Relaxed structures from a DFT study of the reaction SiH3CH3* → CH3* + SiH3* on Si-terminated IrSi(011) (axes b < a < c) precovered with 5.1 F per nm²

They can include metastable forms and reference structures, such as a clean host or a free molecule. Learned potentials proposed many of the starting structures, and made any amorphous part.

A slab (F8Ir48Si48), relaxed in rev-vdW-DF2 with the first 48 atoms held:
104
Lattice="13.176 0 0 -5.5698 11.9409 0 0 0 25" pbc="T T F"
Si 6.923 2.416 6
Si -0.296 2.818 6
Si 2.237 5.401 6
Si 8.194 5.803 6
Si -2.449 8.386 6
Si 3.507 8.788 6
Si 6.04 11.371 6
Si -1.179 11.774 6
Ir 0.398 0.6 6.788
Ir 4.62 2.107 6.788
Ir 8.888 3.585 6.788
Ir -0.066 5.092 6.788
Ir 4.201 6.571 6.788
Ir 8.423 8.078 6.788
Ir -0.485 9.556 6.788
Ir 3.737 11.063 6.788
Ir 6.696 0.194 7.05
Ir 10.963 1.672 7.05
Ir 2.009 3.179 7.05
Ir 6.277 4.657 7.05
Ir -2.677 6.164 7.05
Ir 1.59 7.643 7.05
Ir 5.812 9.15 7.05
Ir -3.096 10.628 7.05
Si 2.703 0.961 7.837
Si 8.66 1.364 7.837
Si 11.193 3.947 7.837
Si 3.973 4.349 7.837
Si 6.506 6.932 7.837
Si -0.713 7.334 7.837
Si 1.82 9.917 7.837
Si 7.777 10.319 7.837
Si 12.434 0.724 8.916
Si 5.215 1.126 8.916
Si 7.747 3.709 8.916
Si 0.528 4.111 8.916
Si 3.061 6.694 8.916
Si 9.018 7.096 8.916
Si -1.625 9.68 8.916
Si 4.331 10.082 8.916
Ir 10.131 0.415 9.704
Ir 1.222 1.894 9.704
Ir 5.444 3.401 9.704
Ir 9.712 4.879 9.704
Ir 0.758 6.386 9.704
Ir 5.025 7.864 9.704
Ir -3.929 9.371 9.704
Ir 0.339 10.849 9.704
Ir 7.507 1.49 9.879
Ir -1.378 2.957 9.884
Ir 2.814 4.481 9.904
Ir 7.113 5.935 9.889
Ir -1.868 7.471 9.88
Ir 2.426 8.925 9.88
Ir 6.626 10.459 9.886
Ir -2.25 11.935 9.905
Si 3.527 2.274 10.75
Si 9.497 2.642 10.711
Si -1.18 5.254 10.7
Si 4.821 5.617 10.715
Si 7.307 8.231 10.686
Si 0.121 8.62 10.704
Si 2.629 11.212 10.696
Si -4.557 11.602 10.715
Si 6.099 2.468 11.84
Si 0.075 2.114 11.877
Si 8.589 5.055 11.921
Si 1.428 5.473 11.94
Si 3.899 8.03 11.91
Si -3.304 8.467 11.928
Si -0.769 11.079 11.937
Si 5.197 11.44 11.931
Ir 6.864 0.25 12.478
Ir 10.942 1.838 12.498
Ir 2.078 3.182 12.46
Ir 6.245 4.79 12.55
Ir -2.552 6.231 12.466
Ir 1.549 7.829 12.487
Ir 5.946 9.194 12.46
Ir -3.103 10.803 12.512
Ir 8.35 2.817 12.726
Ir -0.545 4.326 12.725
Ir 3.723 5.865 12.711
Ir 7.944 7.266 12.702
Ir -1.039 8.818 12.713
Ir 3.274 10.252 12.713
Ir 7.462 11.788 12.748
Ir 4.205 1.383 12.813
Si 1.848 1.017 13.429
Si 9.054 0.595 13.604
Si 10.335 3.987 13.59
Si -0.345 6.6 13.584
Si 5.683 6.952 13.637
Si 8.137 9.549 13.582
Si 0.961 9.963 13.593
Si 4.986 3.353 14.048
F 3.83 4.052 14.956
F 9.215 0.558 15.2
F 5.97 2.78 15.193
F 10.23 4.139 15.185
F -0.203 6.589 15.184
F 5.605 7.127 15.23
F 8.308 9.531 15.18
F 0.868 10.098 15.191
